Calculated properties

r2SCAN gives the zirconium gallium carbide Zr9Ga2C6 in P2/m a bulk modulus B of 158 GPa.
r2SCAN predicts that V_Pb (q = 0) in BiPb2KSe2S2 in R-3m has a M_tot(with vacancy) − M_tot(pristine) of 0.00 μ_B.
r2SCAN predicts that the (2 0 -1) surface of Ni3Pt2 intermetallic in P-1 has a work function Φ of 5.09 eV.
r2SCAN gives Zn2HgSi3As6 in C2 a volume of 22.3 A^3/atom.
r2SCAN gives PdGa2 in Im-3m a volume of 16.5 A^3/atom.
r2SCAN+rVV10 predicts that Al2ZnGeSb4 in P-42m has a magnetic moment of 0.00 μB per atom.
r2SCAN gives the (0 3 1) surface of zirconium tin oxide ZrSn3O8 in Pmn2_1 (remark: may be polar) a surface formation energy of 1.49 J m⁻².
r2SCAN gives the (3 1 1) surface of strontium neodymium gallium oxide SrNd2Ga2O7 in P1 a surface formation energy of 1.28 J m⁻².
r2SCAN gives Mg2GeS4 in Fd-3m a volume of 19.6 A^3/atom.
r2SCAN+rVV10 gives HgAg2SiTe4 in I-4 a magnetic moment of 0.00 μB per atom.
r2SCAN+rVV10 gives the mercury molybdenum selenide Hg3Mo8Se16 in P-3m1 a bulk modulus B of 42 GPa.
r2SCAN gives the barium tantalum oxide Ba7Ta6O21 in P6_3mc a density ρ of 8.12 g/cm3, an energy relative to competing phases of 26 meV atom⁻¹, an atomisation energy per atom of 6.83 eV/atom and a total DOS at the Fermi energy of 0.12 per eV per atom.
r2SCAN+rVV10 gives the chromium molybdenum sulfide CrMo7S14 in R3 a bulk modulus B of 58 GPa.
HSE06 predicts that TaO5As in Cmc2_1 has a theoretical smallest direct gap of 4.96 eV, a density ρ of 5.04 g/cm3 and an energy relative to competing phases of -83 meV atom⁻¹.
r2SCAN gives the (021) surface of CaPt3O6 in Cmmm a surface formation energy of 1.18 J m⁻².
HSE06 predicts that GeMoS2Cl4 in P312 has a theoretical smallest direct gap of 2.17 eV and a theoretical E_gap with SO coupling of 2.07 eV.